compound; case; theory; remark; result
clean (0001) surface of ruthenium; "surface Ru atom (bonded to 9 Ru, and to 2 Si of the adsorbate; 0.1 Å above the adsorbate-free surface's top heavy atom) beside reacted Si2Cl6 (split into ClSi (on Ru), 3 × Cl (on Ru) and Cl2Si (on Ru)), at a coverage of 0.99/nm²"; r2SCAN ΔSCF on r2SCAN+rVV10 geometries; "its lab check passed, but had no case like this; other products may be lower"; "Ru 3d5/2 binding energy (referenced to the Fermi level, calibrated to one measured line) 279.70 eV; E_B(Ru 3d5/2) − E_B(substrate Ru 3d5/2) -0.30 eV; Ru 3d5/2 core-level shift excluding final-state screening, relative to the same line of the substrate -0.41 eV; relaxation contribution to the Ru 3d5/2 chemical shift with respect to the substrate peak 0.11 eV"
clean (110)-oriented RuAl surface; "surface Ru atom (bonded to 6 Al and 4 Ru, and to 2 Br of the adsorbate; 0.3 Å above the adsorbate-free surface's top heavy atom) beside reacted SiBr4 (split into BrSi (on Ru), 2 × Br (on Al and Ru) and Br (on Ru)), at a coverage of 1.00/nm²"; RPBE ΔSCF on r2SCAN+rVV10 geometries; "its lab check passed, but had no case like this; its calibration, in a metal, may not carry over; other products may be lower"; Ru 3d5/2 binding energy (referenced to the Fermi level, calibrated to one measured line) 278.94 eV